First-principles data

| Formula | Symmetry | System | Method | Remark | Result |
|---|---|---|---|---|---|
| the gas-phase dissociative electron attachment e⁻ + InMe2(iBu) → InMe2⁻ + iBu | - | - | B2GP-PLYP-D3(BJ)//ωB97X-D3(BJ) | not checked against measurements | 0 K thermochemical limit for the reaction 1.32 eV |
| splitting of molecularly adsorbed P2 into 2 P adatoms on the Si-terminated (112) facet of tetragonal-phase MoSi$_{2}$ | - | - | optB88-vdW//rev-vdW-DF2 | not checked against measurements; the surface itself rearranges | Δ$_{r}$E for separately adsorbed species -0.26 eV |
| tetragonal BaTiO$_{3}$ (barium titanium oxide) | No. 99 | tetragonal perovskite structure, in tension along [100], other stresses relaxed | r²SCAN | in r2SCAN the structure is unstable, or nearly so, even before it's strained | true stress σ at a tensile strain of 1% 2.13 GPa; true stress σ at a tensile strain of 2.5% 5.13 GPa; true stress σ at a tensile strain of 5% 9.40 GPa; true stress σ at a tensile strain of 7.5% 12.9 GPa; true stress σ at a tensile strain of 10% 15.6 GPa; true stress σ at a tensile strain of 12.5% 17.7 GPa |
| gas-phase reaction CH2CCHC(CH2)OH → CH2C(OH)CHCCH + H | - | - | a collision-limit estimate on PBE0-D3(BJ) with Lindemann falloff | not checked against measurements | log10 of an upper bound on the rate constant in s⁻¹ at 300 °C, in 100 Pa of N$_{2}$ -14.0 |
| hexagonal WC (tungsten carbide) | No. 187 | Cu replacing C (Cu$_\text{C}$) | r²SCAN | - | net Bader charge of copper -0.48 e; Cu site moment, m(Cu) 0.0 Bohr magnetons; relaxation volume 9.2 Å^3; shortest Cu-W interatomic distance 2.32 angstrom; shortest Cu-C interatomic distance 2.85 angstrom |
| Pca2₁ Hf$_{0.5}$Zr$_{0.5}$O$_{2}$ with an uncompensated oxygen-vacancy concentration of 1.56% of the O sublattice | - | (001) film at -2% biaxial strain, one quasi-random Hf16Zr16O63 cell, uniform polarization reversal with the polar and spacer layers swapping roles | HSE06 on r2SCAN+rVV10 geometries | not checked against measurements | switching barrier E$_{b}$ 57.7 meV per formula unit |
| 1,3-butadiene adsorbed on α-cristobalite SiO2(101) with 4.9 single silanols per nm² | - | coverage 0.61 per nm², intact | r2SCAN+rVV10 | this method missed its lab check | E$_{slab}$+ads − E$_{slab}$ − E$_{ads}$,free -0.48 eV |
| Sb_Se in free-standing monolayer InSe | - | - | r2SCAN+rVV10 | such values missed their lab check | (0/+) CTL above the VBM -0.09 eV; (0/+) CTL below the CBM 2.16 eV; Fermi-level position of the +1/0 charge-state transition, with the vacuum level as zero -6.36 eV; (-/0) CTL above the VBM 0.88 eV; (-/0) CTL below the CBM 1.19 eV; Fermi-level position of the 0/-1 charge-state transition, with the vacuum level as zero -5.39 eV |
| Rh3P2 | P-4m2 | - | rev-vdW-DF2 | not checked against measurements; has imaginary modes | harmonic formation enthalpy at 298 K relative to solid Rh and black P -0.663 eV/atom |
| the aqueous cleavage of the Si-O bond of Si(OSiH3)2(OH)-OSiH3 (a cluster model of SiO2) by NH2OH (by its O) | - | 3 further explicit waters, etchant at 1 mol/L, an alternative to the lowest path found, associative path | LC-ωPBE-D3(BJ)/SMD//B3LYP-D4 | this method missed its lab check | ΔG‡ at 25 °C (maximum rise in G from the reactants or any prior minimum) 91.6 kJ/mol |
| a-Ga-Zn-O (cation ratio Ga:Zn = 1:1) | - | Ga atom (neighbours O at 1.77, 1.87, 1.89 and 1.93 Å; nearest metal Ga at 2.79 Å; 2.26 Å from the defect) at an O vacancy (charge +1; the missing O was bonded to 2 Ga and 1 Zn; nearest metals Zn at 1.9 Å, Ga at 2.1 Å, Ga at 2.3 Å, Ga at 3.2 Å and Zn at 3.2 Å) | r²SCAN | not checked against measurements; a learned potential made the glass; it may ionize in a larger cell; this method's Ga and In couplings were 30 to 70% too small in two measured radicals; the isotropic part lacks core polarization; this form is never the stable one in HSE06 | ⁶⁹Ga isotropic hyperfine coupling constant 93.0 MHz; principal hyperfine parameter A$_{ii}$(⁶⁹Ga), smallest by absolute value 89.0 MHz; principal value of A(⁶⁹Ga) with the second-largest magnitude 89.0 MHz; ⁶⁹Ga hyperfine coupling A$_{zz}$ (largest-magnitude principal value) 100 MHz |
| low-density a-InGaZnO$_{4}$ (ρ = 5.53 g/cm³) | - | nearest metal to an H on metal at an O vacancy holding one H (charge -1; with two electrons trapped on metals) | LAK ΔSCF on r2SCAN geometries | not checked against measurements; a learned potential made the glass; without the cell's charged background, about 0.2 eV higher per unit of positive charge; some sites may ionize in a larger cell; some sites aren't minima in HSE06; some sites include a lasting rearrangement of the glass; most sites are probably less stable than at charge +1 | Ga 2p XPS binding-energy shift from the element's average in the defect-free film (mean over 14 Ga-occupied sites) -0.02 eV; min. ΔBE(Ga 2p) (14 Ga sites, vs. mean Ga BE of the defect-free film) -0.47 eV; Ga 2p core-level binding energy shift relative to the Ga average in the defect-free film (maximum over 14 sites where the atom is Ga) 0.84 eV |
| SiH2I2 adsorbed on Si-terminated PtSi(011) (axes b < a < c) | - | - | rev-vdW-DF2 | this method missed its lab check | chemisorption or physisorption energy (negative if bound) -0.58 eV; E$_{f}$ [HI(g)/SiH$_{4}$(g)/H$_{2}$(g) reference] -1.91 eV |
| one N atom replacing one O atom in amorphous In-Ga-Zn oxide (In:Ga:Zn atomic ratio 1:1:2) | - | at an O site originally bonded to In at 2.04 Å, Zn at 2.07 Å, Zn at 2.10 Å, In at 2.17 Å | HSE | a learned potential made the glass; not checked against measurements, and a related check on crystals missed; a single hole may be bound too weakly; one site in one model | (0/+) CTL below the CBM 0.59 eV; (-/0) CTL below the CBM 1.01 eV; (0/+) CTL above the VBM 1.92 eV; (-/0) CTL above the VBM 1.50 eV |
| hexagonal MoP (molybdenum phosphide) | No. 187 | interstitial Co (Co$_\text{i}$) | RPBE on r2SCAN geometries | not checked against measurements | Co defect formation energy (reference: elemental bulk Co) 2.37 eV |
| a-In-Zn-O (cation ratio In:Zn = 1:2) | - | O atom (bonded to 2 In and 1 Zn; 3.57 Å from the defect) at an O vacancy holding one H (charge +1; as H on metal; the missing O was bonded to 2 In and 2 Zn; nearest metals Zn at 1.9 Å, In at 2.1 Å, In at 2.3 Å, Zn at 2.9 Å and Zn at 3.5 Å) | r²SCAN | not checked against measurements; a learned potential made the glass; without the cell's charged background, about 0.2 eV higher per unit of positive charge; with the core hole its sign may differ | initial-state ΔBE(O 1s) vs. the O mean in the defect-free film -0.24 eV; O 1s binding energy shift without final-state effects, relative to the same atom in the absence of the defect 0.10 eV |
| a-In–Ga–Zn–O with cation ratio In:Ga:Zn = 3:2:1 | - | Zn atom (bonded to 4 O and 1 H; to 5 O without the defect; 1.99 Å from the defect) at an O vacancy holding one H (charge -1; as H on metal; the missing O was bonded to 2 In and 1 Zn; nearest metals In at 2.0 Å, Zn at 2.3 Å, In at 2.5 Å, Ga at 2.8 Å and Ga at 3.4 Å) | r²SCAN | such values missed their lab check; a learned potential made the glass; it may ionize in a larger cell; metals trap two of the electrons, and in HSE06 such forms are almost never as stable as charge +1 | ⁶⁷Zn quadrupolar coupling constant C_Q 22.1 MHz; asymmetry parameter η of the electric field gradient tensor 0.78 |
| wurtzite GaN with In on 8.33% of the cation sites | - | (0001) film at -2% biaxial strain, one quasi-random Ga44In4N48 cell | GGA-PBEsol | not checked against measurements | thickness-extensional coupling factor squared, k_t² 0.8 % |
| Al-terminated Al$_{3}$Ti(110) slab with In substituted at one Al site 1.1 Å below the surface | - | - | r2SCAN+rVV10 on rescaled rev-vdW-DF2 geometries | the same calculation in rev-vdW-DF2 missed its lab check on pure metals; reference state: not fully relaxed | solute segregation energy (zero at the corresponding site 4.0 Å deep, negative where this site is more stable) -0.42 eV |
| clean C54 TiSi$_{2}$(001) surface | - | surface Ti atom (bonded to 8 Si, and to C of the adsorbate; level with the adsorbate-free surface's top heavy atom) beside intact adsorbed C2H6, coverage 0.64 per nm² | RPBE ΔSCF on r2SCAN+rVV10 geometries | its lab check passed, but had no case like this; the thin slab distorts; the surface is metastable, as it has a lower form | XPS chemical shift of Ti 2p3/2 from the substrate component 0.49 eV |
| monoclinic ZrO2 | P21/c | vacancy of O next to a vacancy of Zr, in its lowest form at each charge | HSE | the supercell may bias an open shell's anisotropy; not checked against measurements | gradient of formation energy against tensile biaxial strain, (001) plane, charge -3, p-type limit (E$_{F}$ at VBM) -176 meV/%; dE_f/dε (uniaxial stress ∥ [100], tensile ε > 0, q = -3, E$_{F}$ = E$_{VBM}$) -144 meV/% |
| wurtzite AlN alloyed with Mg and Sn at 12.5% and 12.5% of the cation sites, respectively | - | stress-free, one quasi-random Al36Mg6Sn6N48 cell | r2SCAN+rVV10 | - | mean Born effective charge of Al, ⊥ c 2.55 e; average Born effective charge of Al along the c axis 2.69 e; mean Born effective charge of Sn, ⊥ c 3.18 e; average Born effective charge of Sn along the c axis 3.44 e; mean Born effective charge of Mg, ⊥ c 1.81 e; average Born effective charge of Mg along the c axis 2.00 e |
| gaseous ZrF3Cl | - | name: chlorotrifluorozirconium | B2GP-PLYP-D3(BJ)//ωB97X-D3(BJ) | not checked against measurements | adiabatic ionization potential 11.85 eV; EA_ad 0.84 eV; anion VDE 2.00 eV |
| the aqueous equilibrium [CoCl(H2O)5]²⁺ ⇌ [CoCl(OH)(H2O)4]⁺ + H⁺ | - | - | r2SCAN-D4/SMD//B3LYP-D4 with no outer waters and a literature proton hydration energy | the same calculation in ωB97M-V/SMD missed its lab check; the method's mean absolute error on like measurements is 4.0 log units; a closed shell was kept, though an open one is lower; a species may have a lower form | pK_a at 25 °C -2.9 |
| gas-phase dissociation Pt(CO)2(NCMe) → Pt(CO)(NCMe) + CO | - | NCMe: acetonitrile | ωB97M-V//ωB97X-D3(BJ) | not checked against measurements | bond dissociation energy at 0 K 0.62 eV |
| B-Ta2O5 | C2/c | Pt on Ta's site | HSE | a further charge may be stable | lowest stable charge state q -3 e |
| an As dangling bond (backed by two Ga and one As) near the interface of Al2O3 on As-terminated GaAs(001) | - | 1.6 Å into the GaAs from interface 2, the lower As-terminated (001) face of GaAs against Al2O3, total charge 0, reaction: As• + H2 → As-H + H | r²SCAN | one path at one site in one model; the bonds that change differ from those named; the released atom ends up bonded, not free; not checked against measurements | reverse barrier 0.24 eV |
| hexagonal Ru | No. 194 | Y_Ru at the (10$\bar{1}$1) CTB | r²SCAN | - | net Bader charge on Y at the tighter of the fault-plane sites 1.41 e; shortest Y–neighbor bond length on the tighter site in the fault plane 2.642 angstrom; Bader charge on Y in the bulk-like region far from the fault 1.47 e; Y nearest-neighbour distance far from the fault plane 2.744 angstrom; V$_{rel}$ (far from the fault) 10.0 Å^3 |
| monoclinic HfZrO$_{4}$ (hafnium zirconium oxide) | No. 7 | pair made of a vacancy on the O sublattice and N replacing O (V$_\text{O}$–N$_\text{O}$), polar orthorhombic phase, Hf and Zr in alternate (001) planes, charge 0, spin 1/2, on the O site with 1 Hf and 2 Zr at a mean 2.11 Å and the O site with 2 Hf and 2 Zr at a mean 2.19 Å, about C1 symmetry, nucleus: O with 2 Zr at 2.14 to 2.16 Å and 2 Hf at 2.14 to 2.28 Å, 2.16 Å from the atom with the most spin | r2SCAN on HSE06 geometries | - | e²qQ/h for ¹⁷O -1.22 MHz; Voronoi spin population of the atom 0.016 electrons |
| gas-phase dissociative ionization e⁻ + SiH3(NHMe) → SiH2(NHMe) + H⁺ + 2 e⁻ | - | - | ωB97M-V//ωB97X-D3(BJ) | not checked against measurements | 0 K thermochemical limit for the reaction 17.29 eV |
| substitutional Sn on Al sites at the θ-CuAl$_{2}$ (101)[010] symmetric tilt boundary | - | 4.34 solute atoms per nm² | r2SCAN + Landauer transport | this method missed its lab check on pure metals' clean boundaries; a lower structure of the clean boundary exists; may not be converged | added area-specific resistance vs. the undoped boundary 0.088 fΩ m²; resistance-area product 0.756 fΩ m²; 1 − T̄ (T̄ = mean electron transmission probability) 42.5 %; G/A (Landauer) 0.5616 ×10¹⁵ S/m² |
| polar orthorhombic Hf$_{0.5}$Zr$_{0.5}$O$_{2}$ (space group Pca2_1) with 6.25% of the cations replaced by Ta and 3.12% of the anions replaced by N | - | stress-free, one quasi-random Hf15Zr15Ta2O62N2 cell | LDA | not checked against measurements | cell parameter a 5.192 angstrom; lattice constant b 4.988 angstrom; c 5.011 angstrom |